Calculated properties

SevenNet-l3i5 (machine-learned potential) run on Ta₂Nb₂CN₃ [P6̄m2, hexagonal], +1.6% biaxial strain in the (0001) plane, other dimensions held finished: E_strain = 11.00 meV/atom, average of the two in-plane principal stresses (tension taken as positive) = 9.319 GPa
PW91 run on SrVO₂Se [P4/mmm, tetragonal], on the lattice of SrNbO2Se finished: density of states within about 0.2 eV of the Fermi energy = 0.387 states/eV per atom
PBE+D3(BJ) run on beta-LiAlH₄, +1% uniaxial strain along [001] finished: calculated minimum vertical band gap = 3.831 eV
PBE+D3(BJ) run on Ag₂InGaS₄ [I4̄, tetragonal] finished: calculated band gap Eg = 0.61 eV
rSCAN run on WS₂, ultrathin sheet, +3% uniaxial strain along a shortest lattice vector finished: E_strain = 10.93 meV/atom, 2D uniaxial stress σ (positive in tension) = 3.941 N/m
DFT-r2SCAN run on Cd₃ZnS₄ [P3m1, trigonal] finished: calculated minimum vertical band gap = 1.670 eV
DFT-r2SCAN run on rutile VO₂, -1.6% biaxial strain in the (100) plane finished: density of states within about 0.2 eV of the Fermi energy = 0.418 states/eV per atom, spin polarisation near the Fermi level = 99.99 %, largest local spin magnetic moment μ_spin = 1.098 Bohr magnetons
DFT-PBEsol run on Bi3Sb5 [R3m], -0.75% biaxial strain in the (0001) plane finished: cell parameter a = 8.751 angstrom, c = 11.44 angstrom, ρ = 8.117 g/cm^3, average nearest-neighbor distance ⟨dNN⟩ = 2.953 angstrom, shortest Sb–X distance (X in the first shell) = 2.919 angstrom, longest center-to-vertex distance in the Sb coordination polyhedron = 3.431 angstrom